- boron nitride [No. 216], nitrogen vacancy paired with a carbon-for-boron substitution, charge +1, spin 1/2, about C3v symmetry, nucleus: B with 4 N at 1.56 Å, 3.7 Å from the atom with the most spin, mean of 3 alike: DFT-HSE06 (remark: in a test radical the isotropic part was over 25% off the all-electron value) smallest-magnitude principal value of the ¹¹B hyperfine tensor 2.44 MHz, middle ¹¹B hyperfine tensor eigenvalue (ordered by magnitude) 2.67 MHz, principal ¹¹B hyperfine coupling constant with the largest absolute value 4.39 MHz, core spin-polarisation contribution to the ¹¹B Fermi contact term -0.10 MHz